First-principles data

| Compound | System | Functional | Remark | Smallest-magnitude principal value of the ⁴⁷Ti hyperfine tensor [MHz] | ⁴⁷Ti hyperfine matrix eigenvalue with the second-largest absolute value [MHz] | ⁴⁷Ti principal hyperfine coupling constant (largest in magnitude) [MHz] | a$_{iso}$^core(⁴⁷Ti) [MHz] |
|---|---|---|---|---|---|---|---|
| rutile (TiO$_{2}$) | F$_\text{O}$ center, charge 0, spin 1/2, about Cs symmetry, nucleus: Ti with 6 O at 1.92 to 2.00 Å, 3.5 Å from the atom with the most spin | DFT-HSE06 | hardly checked against measurements for such a metal; much of the isotropic part may be the PAW potential's error; the orbital term is left out, and may be large | -2.94 | -3.18 | -4.63 | 1.27 |